{"formula": "tetragonal U2PtC2", "sg": "I4/mmm", "xc": "r²SCAN", "net magnetization [μB per atom]": 0.65}
{"formula": "cubic Sr3N2", "sg": "Ia-3", "xc": "r²SCAN+rVV10", "net magnetization [μB per atom]": 0.00}
{"formula": "TaMo5", "sg": "C2/m", "xc": "r²SCAN+rVV10", "net magnetization [μB per atom]": 0.00}
{"formula": "mullite-type Bi2Ga2Al2O9", "xc": "r²SCAN+U", "net magnetization [μB per atom]": 0.00}